First-principles data

| compound | system | theory | remark | result |
|---|---|---|---|---|
| initially bare bixbyite In2O3(111), after replacing 3.4 O per nm² by 2 F each | 1.78 nm² cell | r²SCAN+rVV10 | a rebuilt layer, which a real surface needn't reach; from a provisional projection | mean F-In ICOHP (added F bonded to 2 In) -3.23 eV; mean F-In bond order ICOBI (added F bonded to 2 In) 0.32 |
| initially bare InP(110), after adsorbing 0.7 HF per nm² | 1.47 nm² cell | r²SCAN+rVV10 | from a provisional projection | mean F-In ICOHP (added F bonded to 1 In) -5.11 eV; mean F-In bond order ICOBI (added F bonded to 1 In) 0.58 |